DFT results

| crystal | system | method | remark | result |
|---|---|---|---|---|
| amorphous Ga-Zn mixed oxide with a molar Ga-to-Zn ratio of 5:1 | O atom (bonded to 2 Ga and 1 Zn; 3.18 Å from the defect) at an O vacancy holding one H (charge +1; as H on metal; the missing O was bonded to 3 Ga; nearest metals Ga at 1.6 Å, Ga at 1.9 Å, Ga at 3.0 Å, Ga at 3.2 Å and Ga at 3.6 Å) | LAK on r²SCAN geometries | such values missed their lab check; a learned potential made the glass; includes a lasting rearrangement of the glass; the sign means little, as η is near 1 | quadrupole coupling C_Q of ¹⁷O 5.25 MHz |
| amorphous In-Ga mixed oxide with a molar In-to-Ga ratio of 2:1 | O atom (bonded to 3 In and 1 Ga; 3.78 Å from the defect) at an O vacancy holding one H (charge +1; as H on metal; the missing O was bonded to 4 In; nearest metals In at 2.0 Å, In at 2.2 Å, In at 2.3 Å, In at 2.6 Å and In at 3.6 Å) | r2SCAN meta-GGA | such values missed their lab check; a learned potential made the glass | quadrupole coupling C_Q of ¹⁷O -1.91 MHz; field-gradient asymmetry η 0.13 |